MACE-MPA-0+D3(BJ) (machine-learned potential) gives CdSiN2 (space group R3m) a volume per atom of 12.2 Å^3/atom.
GGA-PBEsol gives cubic zinc sulfide an arithmetic mean of the Voigt and Reuss shear moduli of 34.67 GPa, a Young's modulus E in the Hill approximation of 90.77 GPa, an elastic modulus C11 of 107.3 GPa, an elastic modulus C12 of 65.23 GPa and an elastic modulus C44 of 48.42 GPa. Measurements on ZnS (F-43m) find a shear modulus of 32.3 GPa (sphalerite, isotropic polycrystalline average), a Young's modulus of 75 GPa (zincblende), a C11 of 107.9 GPa (cubic, single crystal, 298 K), a C12 of 65.3 GPa (zincblende, 300 K) and a C44 of 43.6 GPa (cubic, single crystal).